a single Ni adatom at a B step (with a triangular microfacet) of Rh(111) / transition-state theory on PBEsol (remark: the same calculation in r2SCAN+rVV10 missed its lab check on barriers) / rate constant k(25 °C) per path for descent of the step by hopping 290 s⁻¹ / rate constant k(100 °C) per path for descent of the step by hopping 28000 s⁻¹ / rate constant k(250 °C) per path for descent of the step by hopping 5.1e+06 s⁻¹ / rate constant k(400 °C) per path for descent of the step by hopping 9.3e+07 s⁻¹
isolated Sn adatom at the A-type step (square microfacet) of Ir(111) / transition-state theory on PBEsol with r2SCAN+rVV10's prefactor (remark: the same calculation in r2SCAN+rVV10 missed its lab check on barriers) / rate constant k(25 °C) per path for descent of the step by hopping 8.6e+09 s⁻¹ / rate constant k(100 °C) per path for descent of the step by hopping 2.4e+10 s⁻¹
a single Bi adatom at a B step (with a triangular microfacet) of Ru(0001) / transition-state theory on RPBE with PBEsol's prefactor (remark: the same calculation in r2SCAN+rVV10 missed its lab check on barriers) / rate constant k(25 °C) per path for descent of the step by hopping 98 s⁻¹ / rate constant k(100 °C) per path for descent of the step by hopping 10000 s⁻¹ / rate constant k(250 °C) per path for descent of the step by hopping 2e+06 s⁻¹ / rate constant k(400 °C) per path for descent of the step by hopping 3.7e+07 s⁻¹
isolated Cr adatom at the A-type step (square microfacet) of Pd(111) / transition-state theory on PBEsol (remark: the same calculation in r2SCAN+rVV10 missed its lab check on barriers) / rate constant k(25 °C) per path for descent of the step by hopping 80 s⁻¹ / rate constant k(100 °C) per path for descent of the step by hopping 10000 s⁻¹ / rate constant k(250 °C) per path for descent of the step by hopping 2.6e+06 s⁻¹ / rate constant k(400 °C) per path for descent of the step by hopping 5.5e+07 s⁻¹
a single Al adatom at a B step (with a triangular microfacet), with Mn in every second site of its edge, of Al(111) / transition-state theory on PBEsol (remark: the same calculation in r2SCAN+rVV10 missed its lab check on barriers; the added element's arrangement is assumed; only a scale, as the barrier is under 3 kT) / rate constant k(25 °C) per path for descent of the step by hopping 8.7e+11 s⁻¹ / rate constant k(100 °C) per path for descent of the step by hopping 8.8e+11 s⁻¹ / rate constant k(250 °C) per path for descent of the step by hopping 8.9e+11 s⁻¹ / rate constant k(400 °C) per path for descent of the step by hopping 8.9e+11 s⁻¹
a single Zn adatom at an A step (with a square microfacet) of Hf(0001) / transition-state theory on r2SCAN+rVV10 with PBEsol's prefactor (remark: this method missed its lab check on barriers; the program warned about an electronic state; the slab's magnetism may be an artefact) / rate constant k(25 °C) per path for descent of the step by hopping 53 s⁻¹ / rate constant k(100 °C) per path for descent of the step by hopping 7300 s⁻¹ / rate constant k(250 °C) per path for descent of the step by hopping 2e+06 s⁻¹ / rate constant k(400 °C) per path for descent of the step by hopping 4.5e+07 s⁻¹
a single Ni adatom at a B step (with a triangular microfacet) of Pt(111) / transition-state theory on r2SCAN+rVV10 with PBEsol's prefactor (remark: this method missed its lab check on barriers; the slab's magnetism may be an artefact) / rate constant k(25 °C) per path for descent of the step by hopping 92 s⁻¹ / rate constant k(100 °C) per path for descent of the step by hopping 12000 s⁻¹ / rate constant k(250 °C) per path for descent of the step by hopping 3.1e+06 s⁻¹ / rate constant k(400 °C) per path for descent of the step by hopping 6.8e+07 s⁻¹
Ru monomer at a close-packed step on V(110) / transition-state theory on RPBE with PBEsol's prefactor (remark: the same calculation in r2SCAN+rVV10 missed its lab check on barriers; the program warned about an electronic state) / rate constant k(25 °C) per path for descent of the step by hopping 1.6e-14 s⁻¹ / rate constant k(100 °C) per path for descent of the step by hopping 2.7e-09 s⁻¹ / rate constant k(250 °C) per path for descent of the step by hopping 0.0025 s⁻¹ / rate constant k(400 °C) per path for descent of the step by hopping 5.1 s⁻¹
single Cr adatom at a triangular-microfacet step edge (B step) on the (111) face of Cu / transition-state theory on RPBE with r2SCAN+rVV10's prefactor (remark: the same calculation in r2SCAN+rVV10 missed its lab check on barriers) / rate constant k(25 °C) per path for descent of the step by hopping 28000 s⁻¹ / rate constant k(100 °C) per path for descent of the step by hopping 1e+06 s⁻¹ / rate constant k(250 °C) per path for descent of the step by hopping 6.4e+07 s⁻¹ / rate constant k(400 °C) per path for descent of the step by hopping 6.2e+08 s⁻¹
isolated Fe adatom at the A-type step (square microfacet) of Co(0001) / transition-state theory on RPBE (remark: the same calculation in r2SCAN+rVV10 missed its lab check on barriers) / rate constant k(25 °C) per path for descent of the step by hopping 5.4 s⁻¹ / rate constant k(100 °C) per path for descent of the step by hopping 1200 s⁻¹ / rate constant k(250 °C) per path for descent of the step by hopping 540000 s⁻¹ / rate constant k(400 °C) per path for descent of the step by hopping 1.6e+07 s⁻¹
isolated Al adatom at the A-type step (square microfacet) of Zr(0001) / transition-state theory on PBEsol (remark: the same calculation in r2SCAN+rVV10 missed its lab check on barriers) / rate constant k(25 °C) per path for descent of the step by hopping 1.5e-07 s⁻¹ / rate constant k(100 °C) per path for descent of the step by hopping 0.0013 s⁻¹ / rate constant k(250 °C) per path for descent of the step by hopping 39 s⁻¹ / rate constant k(400 °C) per path for descent of the step by hopping 12000 s⁻¹
single Cu adatom at a triangular-microfacet step edge (B step) on the (0001) face of Os / transition-state theory on RPBE with r2SCAN+rVV10's prefactor (remark: the same calculation in r2SCAN+rVV10 missed its lab check on barriers) / rate constant k(25 °C) per path for descent of the step by hopping 720000 s⁻¹ / rate constant k(100 °C) per path for descent of the step by hopping 1.4e+07 s⁻¹ / rate constant k(250 °C) per path for descent of the step by hopping 4.2e+08 s⁻¹ / rate constant k(400 °C) per path for descent of the step by hopping 2.8e+09 s⁻¹
single Ru adatom at a triangular-microfacet step edge (B step) on the (111) face of Ag / transition-state theory on r2SCAN+rVV10 (remark: this method missed its lab check on barriers; the adatom is metastable, as it's lower once it enters or rearranges the surface) / rate constant k(25 °C) per path for descent of the step by hopping 94 s⁻¹ / rate constant k(100 °C) per path for descent of the step by hopping 11000 s⁻¹ / rate constant k(250 °C) per path for descent of the step by hopping 2.5e+06 s⁻¹ / rate constant k(400 °C) per path for descent of the step by hopping 5.1e+07 s⁻¹